{"compound": "InY2AlN4", "space_group": "I-4", "method": "vdW-DF3-opt2", "volume [Å³/atom]": 15.3}
{"compound": "Cu4MgTl", "space_group": "No. 216", "method": "r²SCAN", "volume [Å³/atom]": 14.5}
{"compound": "gamma-AlTi", "space_group": "No. 123", "method": "PET-MAD-S 1.6 (machine-learned potential)", "volume [Å³/atom]": 16.1}
{"compound": "Cl2INa", "space_group": "No. 15", "system": "+1% biaxial strain in the (001) plane", "method": "HSE", "volume [Å³/atom]": 32.5}
{"compound": "MgPt2Si2Y", "space_group": "No. 164", "method": "GGA-PBEsol", "volume [Å³/atom]": 17.1}
{"compound": "P4Zr3", "space_group": "No. 166", "method": "GGA-PBEsol", "volume [Å³/atom]": 19.1}
{"compound": "AlMo2Sb3", "space_group": "No. 115", "method": "rSCAN", "volume [Å³/atom]": 19.6}
{"compound": "TiVZn4", "space_group": "No. 123", "method": "HSE", "volume [Å³/atom]": 14.4}